When H₂Mg₂O₃ in P3̄m1 is calculated with BEEF-vdW, the E_f is -2.04 eV/atom.
We ran AM05 on Ga₅InPd₂Ir₄ in I4/mmm (remark: doubtful: it includes the strain energy of another functional's geometry) and found that its E_f is -0.42 eV/atom.
We ran GGA-PBEsol on Li₂KCsCl₄ in Cmmm and found that its E_f is -1.71 eV/atom.
When Al₃Cu₂ in I4/mmm is calculated with HSE06 hybrid DFT, the E_f is -0.11 eV/atom.
We ran PET-OMAD-S (machine-learned potential) on GaAgRhMg in F4̄3m and found that its E_f is -0.36 eV/atom.
When Al₅P₃Bi₂ in R3m is calculated with GGA-PBEsol, the E_f is -0.19 eV/atom.
When AlGaCu₄TiSc in P4/mmm is calculated with rMS-RPBEl, the E_f is -0.38 eV/atom.
We ran r2SCAN+SOC on TiHf2CN2 in I4mm and found that its E_f is -1.65 eV/atom.
When WZr₃SSe₇ in Pm is calculated with r2SCAN meta-GGA (remark: doubtful: it includes the strain energy of another functional's geometry), the E_f is -1.16 eV/atom.
When SnSi₄GeC₄ in Cm is calculated with DFT-LDA (remark: doubtful: it includes the strain energy of another functional's geometry), the E_f is 0.22 eV/atom.
We ran r2SCAN meta-GGA on Sc₂Zr₄C₃ in C2/m and found that its E_f is -0.72 eV/atom.
When Ga₂InAs₂Sb in P3m1 is calculated with DFT-LDA, the E_f is -0.15 eV/atom.